Calculated properties

fluorinated bixbyite Y2O3(111) surface (3.1 bridging F/nm²), Si atom (in C3H9Si; bonded to 3 C, and to O of the surface) of reacted SiMe3Cl (split into C3H9Si (on O) and Cl (on Y)), coverage 0.52 per nm²
functional: PBEsol ΔSCF on r2SCAN+rVV10 geometries
remark: its lab check passed, but had no case like this; other products may be lower
Si 2p3/2 core-level binding energy (CLBE, from the surface's pre-adsorption vacuum level, aligned to one measured peak): 105.81 eV

low-cristobalite SiO2(101) (single-silanol coverage: 4.9 nm⁻²), band of the bend of OH bonded to Hf and Si (the lower in wavenumber of 2 such; one mode per cell) at the reacting site before the step Hf-O-H* + InMe3 → Hf-O-InMe2* + CH4 (earlier: HfCl4 binds at O-H and loses Cl as HCl, then H2O replaces the grafted group's Cl with OH, releasing HCl (three times)), 1.6 nm² cell
functional: DFT-PBEsol
remark: such values missed their lab check in r2SCAN+rVV10; less sure, as it couples to atoms that were held
harmonic vibrational frequency: 546 cm^-1

N at the coincidence interface between Mo(110) and bilayer graphene, one solute atom per 1.12 nm², matched at 16:22 surface cells, rotated by 6.2°, graphene strained by -0.1% and -2.6%
functional: RPBE+D4
remark: the same calculation in r2SCAN missed its lab check; an idealized interface, with no sites tried inside the graphene; its dispersion energy is unsure; its electronic state is unsure
solute-induced change in the work of separation per solute atom in the Rice-Wang model, solute on the Mo side after fracture (negative = embrittling): -0.76 eV

hydroxylated h-La2O3(0001) with 10.0 OH nm⁻², surface O atom (bonded to H and 2 La, and to Al of the adsorbate; donating an H bond to O; 0.1 Å above the adsorbate-free surface's top heavy atom) beside the adsorbed product of the step O-AlMe2* + H2O → O-AlMe(OH)* + CH4 (earlier: AlMe3 monomer binds at O-H and loses Me as CH4), coverage 0.83 per nm²
functional: HSE06 ΔSCF on r2SCAN+rVV10 geometries
remark: its lab check passed, but had no case like this; one of several forms of this termination; the surface is metastable, as it has a lower form; the product may have lower forms; a little less sure, as it converged slowly
O 1s core-level binding energy (CLBE, from the surface's pre-adsorption vacuum level, aligned to one measured peak): 535.23 eV

fluorinated wurtzite ZnO(10-10), with 11.9 F per nm², O atom (bonded to H and C; donating an H bond to F) of intact adsorbed HCOOH, coverage 0.75 per nm²
functional: r2SCAN ΔSCF on r2SCAN+rVV10 geometries
remark: not checked against measurements; the surface is metastable, as it has a lower form; at best metastable, as a reacted form is lower
binding-energy shift ΔEb of the O 1s photoemission peak, taking O attached to both H and C in gas-phase HCOOH as zero: -0.29 eV
O 1s CLS, initial-state component, relative to O bonded to H and C in HCOOH(g): 1.21 eV
final-state term of the O 1s core-level binding energy shift relative to the free HCOOH molecule, O bonded to H and C: -1.50 eV

clean monoclinic HfO2(-111) surface, one impact of a neutral 25 eV Ne atom, incident along the normal, on a line that passes 0.80 Å from O 1.2 Å below the top and 1.59 Å from Hf 1.2 Å below the top, slab at 0 K, depths below the host's highest atom, negative above it
functional: r2SCAN molecular dynamics
remark: one trajectory, not a mean
projectile dNN (t = 0.8 fs): 3.34 Å
projectile dNN (t = 5 fs): 2.90 Å
projectile dNN (t = 9.2 fs): 2.42 Å
projectile dNN (t = 13.5 fs): 1.84 Å
projectile dNN (t = 18.3 fs): 1.43 Å
projectile dNN (t = 19.4 fs): 1.43 Å

beta-Ga2O3 (C2/m), C on O's site next to Ge on Ga's site, charge 0, spin 1/2, on the Ga site with 4 O at a mean 1.84 Å and the O site with 3 Ga at a mean 1.87 Å, about C1 symmetry, nucleus: Ge with 3 O at 1.79 to 1.81 Å and 1 C at 1.83 Å, part of the defect, 1.83 Å from the atom with the most spin
functional: DD-PBE0 on HSE06 geometries
remark: the isotropic part lacks core polarization
isotropic ⁷³Ge hyperfine constant: 29.9 MHz
anisotropic ⁷³Ge hyperfine coupling constant b (A∥ = a + 2b): -1.36 MHz

cubic diamond (C), substitutional hafnium impurity (Hf_C), charge +1, spin 1/2, about Cs symmetry, nucleus: C with 3 C at 1.46 to 1.53 Å and 1 Hf at 1.89 Å, with the most spin, mean of 2 alike
functional: PBEsol on HSE06 geometries
¹³C Fermi contact term a: 15.9 MHz
b(¹³C) (where A∥ = a + 2b): 24.4 MHz
N↑ − N↓ in the atom's Voronoi cell: 0.193 electrons

monoclinic ZrO2 (P21/c), Sr on Zr's site next to a vacancy of O, charge -1, spin 1/2, on the O site with 3 Zr at a mean 2.09 Å, about C1 symmetry, nucleus: O with 3 Zr at 2.07 to 2.15 Å, 2.15 Å from the atom with the most spin
functional: DFT-HSE06
smallest-magnitude principal value of the ¹⁷O hyperfine tensor: -3.61 MHz
principal component of A(¹⁷O) with the second-largest magnitude: -3.65 MHz
principal component of A(¹⁷O) with the largest absolute value: -10.8 MHz
core correction A1c to the ¹⁷O Fermi-contact hyperfine coupling: 1.52 MHz

melt-quenched amorphous InGaZnO4 (quench rate 3 K/ps), O atom (bonded to 1 In and 2 Ga at 1.83 to 2.13 Å), defect-free, quenched sample 6
functional: r2SCAN with semicore states
remark: such values missed their lab check; a learned potential made the glass
¹⁷O quadrupole coupling constant (C_Q): 4.81 MHz

gas-phase formation of GaH2F and HF from GaHF2 and H2 by protonolysis
functional: CCSD(T)//ωB97X-D3(BJ)
enthalpy of reaction at 298 K: 76.4 kJ/mol

solid Au(C9H18N2)(hmds) (C9H18N2 has SMILES CC(C)N1[C-]=[N+](C(C)C)CC1), molecular crystal, space group C2/c, 2 formula units per primitive cell
functional: PBE0-D4//rev-vdW-DF2
remark: the same calculation in rev-vdW-DF2 missed its lab check on differences between like compounds
enthalpy change on sublimation at 298 K: 126.9 kJ/mol

dissociation of adsorbed CH3CH2I into adsorbed CH2CH2I and H on I-precovered Ru(0001) (4.9 I atoms per nm²), 1.02 nm² cell
functional: optB88-vdW//rev-vdW-DF2
remark: not checked against measurements; an adsorbed state may be short-lived
ΔrE for separately adsorbed species: 0.59 eV

porous OSG low-k dielectric (SiCOH) with Si:CH3 = 3:2 (represented by Si27C18O45H54), one NO molecule, at one cell's lowest site, centred 3.07 Å from the nearest atom of the undisturbed glass, closest contact O to H 2.78 Å
functional: r2SCAN+rVV10
remark: not checked against measurements; the glass is a bond-switching model; the search can miss sites where the gas takes an electron or reacts
solution energy (relative to the free gas, negative if bound): -0.26 eV
change in zero-point energy on dissolution: 0.02 eV

near-interfacial V_O defect with one H atom added, a-Al2O3 on a-SiO2, 2.6 Å into the amorphous Al2O3 from interface 1
functional: DFT-r2SCAN
remark: one site in one model; the passivant doesn't stay bonded at the defect; its depth differs with its charge; this method missed its lab check
d(O-H), q = +3: 1.009 Å
harmonic O-H stretch wavenumber, charge state +3: 2937 cm^-1
anharmonic O–H stretch-mode frequency at charge state +3: 2564 cm^-1
harmonic ω(O-D) at charge state +3: 2138 cm^-1
O-D local vibrational mode (LVM) frequency with anharmonic correction, charge state +3: 1944 cm^-1

MoF6(a) → MoF5(a) + F(a) on Si-terminated t-MoSi2(112) predosed to a coverage of 6.5 Cl atoms/nm², 1.24 nm² cell
functional: harmonic transition-state theory on optB88-vdW//rev-vdW-DF2
remark: the same calculation in rev-vdW-DF2 missed its lab check on clean surfaces' barriers; the surface itself rearranges; the layer rearranges into a higher form than its reference, and a lower one may exist; may include a further rebuilding of the surface; any barrier to entering the layer is left out; may be too fast, as any rise to the separated fragments isn't counted
log10 of the reactive uptake coefficient at 300 °C, excluding site blocking by the layer: 0.0

GaN(10-10) with every top-layer Ga capped by one OH group and every top-layer N capped by one H, recoil ejection of Ga(OH) from the surface, kick along the outward normal to the group Ga(OH) as a whole, which has 3 Ga-N bonds to the surface and whose Ga lies 2.15 Å below the highest atom, 0.99 nm² cell at 0 K
functional: r2SCAN molecular dynamics
remark: not checked against measurements
est. post-escape outward K.E. of Ga(OH) (recoil energy 12.06 eV): 0.75 eV
est. post-escape outward K.E. of Ga(OH) (recoil energy 13.25 eV): 2.29 eV

pristine (111) facet of Al, ordered monolayer of the alcohol C18H38O (R-OH → RO* + ½ H2, R = octadecyl)
functional: BEEF-vdW on rev-vdW-DF2 geometries
remark: this kind of calculation missed its lab check
packing density with the lowest energy per molecule among 3.63, 4.15 and 4.84: 3.63 molecules/nm²

gaseous Zr(NEtMe)4, name: tetrakis(ethylmethylamido)zirconium (TEMAZ)
functional: binary-encounter-Bethe (BEB) theory on G0W0 levels//ωB97X-D3(BJ)
remark: not checked against measurements
Maxwellian electron-impact ionization rate coefficient at Te = 2 eV: 2.3e-15 m³/s
Maxwellian electron-impact ionization rate coefficient at Te = 3 eV: 1.4e-14 m³/s
Maxwellian electron-impact ionization rate coefficient at Te = 5 eV: 8.1e-14 m³/s
Maxwellian electron-impact ionization rate coefficient at Te = 10 eV: 3.9e-13 m³/s

2H-AlN, tantalum-on-aluminum substitution (Ta_Al), charge 0, spin 1, about C3v symmetry, nucleus: Al with 4 N at 1.89 to 1.97 Å, 4.62 Å from the atom with the most spin
functional: PBEsol on HSE06 geometries
²⁷Al quadrupolar coupling constant: 5.79 MHz
N↑ − N↓ in the atom's Voronoi cell: 0.005 electrons

aqueous-phase reaction between HCl and Ti(OH)(OSiH3)3 forming SiH3(OH) and TiCl(OH)(OSiH3)2, undissociated molecules at 1 mol/L in pure water, no explicit solvent
functional: r2SCAN-D4/SMD//B3LYP-D4
remark: checked against only a few measurements
change in Gibbs energy on reaction at 25 °C: -20.5 kJ/mol

the gas-phase dissociative ionization e⁻ + Ti(OMe)3(OSiMe3) → Ti(OMe)3⁺ + OSiMe3 + 2 e⁻
functional: PBE0-D3(BJ)//ωB97X-D3(BJ)
remark: not checked against measurements
thermodynamic threshold (T = 0 K): 11.30 eV

diamond cubic Si, substitutional barium impurity (Ba_Si)
functional: DFT-HSE06
remark: not converged with the cell's size; unreliable, as a larger cell changes the relaxation energy greatly
lattice reorganization energy λ (e⁻ capture, initial q = +1): 0.07 eV

Ag at the Σ7 (321)[-111] symmetric tilt grain boundary in bcc Mo, substituting for Mo, 1.08 solute atoms per nm²
functional: r2SCAN + Landauer transport
remark: this method missed its lab check on pure metals' clean boundaries; may not be converged
ΔγGB (specific resistance change from the clean GB): 0.060 fΩ m²
specific resistance: 0.827 fΩ m²
mean probability of electron backscattering at the interface: 49.6 %
areal Landauer conductance: 0.6004 ×10¹⁵ S/m²

sapphire (Al2O3), hafnium–zirconium defect pair (Hf_Al–Zr_Al), charge -2, atom: Zr with 6 O at 2.13 to 2.26 Å, 1 Hf at 2.52 Å and 1 Al at 2.70 Å, part of the defect
functional: r2SCAN ΔSCF
remark: such values missed their lab check, which had only other elements
Zr 3d core-level shift with respect to Zr_Al in the +1 charge state: -6.51 eV
Zr 3d initial-state CLS vs. Zr_Al (q = +1): -5.62 eV
final-state contribution to the Zr 3d core-level shift relative to Zr on the Al site in charge state +1: -0.89 eV

non-crystalline In–Ga–Zn oxide with [In]:[Ga]:[Zn] = 3:2:1, O atom (bonded to 3 Ga; 3.52 Å from the defect) at an O vacancy holding two H (charge +2; as one H on metal and a hydroxyl; the missing O was bonded to 1 In, 1 Ga and 1 Zn; nearest metals Zn at 1.9 Å, Ga at 1.9 Å, In at 2.3 Å, Ga at 3.3 Å and In at 3.7 Å)
functional: DFT-r2SCAN
remark: such values missed their lab check; a learned potential made the glass
¹⁷O quadrupole coupling constant (C_Q): 5.85 MHz
asymmetry parameter η of the electric field gradient tensor: 0.46

h-BN (P63/mmc), magnesium–oxygen defect pair (Mg_B–O_N), at the measured lattice, charge 0, atom: O with 2 B at 1.41 Å and 1 Mg at 1.92 Å, part of the defect
functional: DFT-r2SCAN
ground-state Bader charge of O: -1.62 e

bare ZrN(100) surface, ordered monolayer of the carboxylic acid C9H18O2 (R-COOH → RCOO* + ½ H2, R = octyl), 3.18 molecules per nm², 1 per cell
functional: rev-vdW-DF2
remark: this kind of calculation missed its lab check
coating thickness t (highest atom of the surface before coating to highest atom of the monolayer, H ignored): 9.0 Å

Ir (Fm-3m), Sb randomly substituted for Ir, 2.9 per 100 lattice sites
functional: DFT-PBEsol
typical Sb–Sb nearest-neighbor distance: 4.54 Å
typical interatomic distance from antimony to the closest iridium atom: 2.72 Å
typical Ir–Ir nearest-neighbor distance: 2.69 Å

solid Cr(tBu-amd)2(C5H7N2) (C5H7N2 has SMILES Cc1cc(C)[n-]n1), molecular crystal, space group P21/c, 4 formula units per primitive cell
functional: r2SCAN-D4//rev-vdW-DF2
remark: the same calculation in rev-vdW-DF2 missed its lab check on differences between like compounds
electronic sublimation energy (no vibrational corrections): 124.4 kJ/mol
molar enthalpy of sublimation at T = 298 K, taken as the electronic sublimation energy minus 2RT: 119.4 kJ/mol
van der Waals (D4) contribution to the static-lattice sublimation energy: 91.4 kJ/mol

GaMe3 adsorbed on bare tetragonal W2N(001), of the β-Mo2N type, coverage 0.68 per nm², intact
functional: r2SCAN+rVV10
remark: the surface is metastable, as it has a lower form; at best metastable, as a reacted form is lower in r2SCAN+rVV10
minimum Ga-W distance between adsorbate Ga and surface W: 2.81 Å
minimum C-W distance between adsorbate C and surface W: 2.56 Å
minimum H-W distance between adsorbate H and surface W: 2.15 Å
minimum Ga-N distance between adsorbate Ga and surface N: 2.04 Å
largest adsorption-induced change in Ga-C bond length: 0.094 Å
largest adsorption-induced change in C-H bond length: 0.022 Å

the aqueous cleavage of the Si-N bond of Si(SiH3)3-NHSiH3 (a cluster model of silicon-rich nitride) by F⁻, 3 further explicit waters, etchant at 1 mol/L, associative path
functional: PBE0-D3(BJ)/SMD//B3LYP-D4
remark: this method missed its lab check; the change with temperature is unreliable; the vibrations don't confirm a saddle; ωB97M-V's Si-N barriers are far below those from measured etch rates
log10 of the per-bond transition state theory rate in s⁻¹ at 80 °C in 1 M etchant: -0.8